First-principles data

Formula	Space group	System	Method	Remark	Result	observed
BiSb3Se2Te4	Cm	-	r2SCAN+D4	doubtful: it includes the strain energy of another functional's geometry	formation energy -0.20 eV per atom	-
ZrSSe	P-3m1, no. 164	two-dimensional structure, number of layers: 2	DFT-LDA	-	cleavage energy 0.24 J/m²	-
Ni-Pd compound NiPd	-	slab cut parallel to the (110) plane, ~8 Å slab cut parallel to the {100} planes of the cubic parent structure	optB88-vdW	-	calculated band gap 0.00 eV	-
chromium	Im-3m, no. 229	(111) surface, film thickness 4.1 Å	r2SCAN+rVV10	-	density of states within about 0.2 eV of the Fermi level 0.735 states/eV per atom	-
lead nickel tungstate	Fm-3m, no. 225	-	SCAN	-	formation energy -1.74 eV per atom	-
YScAl2Ga2N6	Pmm2, no. 25	-	RPBE	-	calculated band gap 1.51 eV	-
quartz-type germanium dioxide	-	-	DFT (PBE)	-	lattice constant a 5.089 Å; lattice constant c 5.766 Å; density 4.031 g/cm³; mean distance to the nearest neighbour 1.766 Å; shortest distance between two atoms 1.766 Å	a = 4.984, c = 5.648 Å (α-quartz type), density 4.25 g/cm³ (hexagonal, 298 K)
diamond cubic silicon	-	(110) surface, film thickness: 3.8 Å, termination: H	HSE06@PBE	-	ionization potential 5.52 eV	-
Ta-Nb compound Ta5Nb	P2/m, no. 10	(100) surface, film thickness 5.7 Å	DFT (PBEsol)	-	mean distance to the nearest neighbour 2.663 Å; distance between the film's outermost nuclei 4.131 Å; shortest distance between two atoms 2.652 Å	-
GeSc2Te3S	Imm2, no. 44	-	MACE-MPA-0 (machine-learned potential)	-	formation energy -0.92 eV per atom	-
RuOCl2	Immm, no. 71	-	DFT-LDA	doubtful	density of states within about 0.2 eV of the Fermi level 0.252 states/eV per atom	-
zinc-blende SiGe	F-43m	(110) surface, 3.9 Å film, hydrogen-capped	DFT (PBEsol)	-	surface energy relative to the bulk and H2 molecules 0.246 J/m²	-
lutetium fluoride	P-3m1, no. 164	(11-20) surface, film thickness 3.9 Å	HSE06@PBE	-	calculated smallest direct gap 9.977 eV	-
Zn2SiO4	Pbam	(010) surface, 14.0 Å film	DFT (PBEsol)	-	ionization potential 5.68 eV	-
yttrium gallium oxide YGaO3	R32, no. 155	-	MACE-MPA-0+D3(BJ) (machine-learned potential)	-	shear modulus (Hill average) 62.44 GPa; Young's modulus (Hill average) 166.5 GPa; elastic constant C11 270.2 GPa; elastic constant C12 133.9 GPa; elastic constant C13 120.3 GPa; elastic constant C33 218.5 GPa	-
Ta3NbW2C6	P-62m	-	DFT (PBEsol)	-	formation energy -0.23 eV per atom	-